{"compound": "amorphous InGaZnO₄ with a low mass density of 4.75 g cm⁻³", "system": "Ga atom (bonded to 4 O; 2.68 Å from the defect) at an O vacancy (charge 0; the missing O was bonded to 1 In and 2 Ga; nearest metals Ga at 1.5 Å, In at 1.9 Å, Ga at 2.7 Å, Zn at 3.2 Å and Zn at 3.3 Å)", "method": "HSE06 on r²SCAN geometries", "remark": "such values missed their lab check; a learned potential made the glass", "quadrupole interaction constant C_Q of the ⁷¹Ga nucleus [MHz]": 29.6}